[hybrid DFT (HSE06)] Ca3TaO6 (R-3), neutral O vacancy (site 1 of 2), 40-atom cell: electronic density of states near the Fermi level (within about 0.4 eV) = 0.559 states/eV per atom
[vdW-DF3-opt1] Ga3 Hf3 Sb3 Ti7 (P-62m, no. 189), indium-for-antimony substitution (In_Sb), 1/6 substitution: electronic density of states near the Fermi level (within about 0.4 eV) = 0.779 states/eV per atom